{"formula": "As dangling bond (backed by one Al, one Ga and one In) near the interface of Al2O3 on As-terminated In0.5Ga0.5As(001)", "case": "1.1 Å into the In0.5Ga0.5As from interface 1, the upper As-terminated (001) face of In0.5Ga0.5As against Al2O3, total charge 0, reaction: among the atoms of As• + HF, a step that breaks F-H and forms As-H", "xc": "r2SCAN+rVV10", "remark": "one path at one site in one model; not checked against measurements", "energy change of the reaction (products minus reactants) [eV]": -0.70}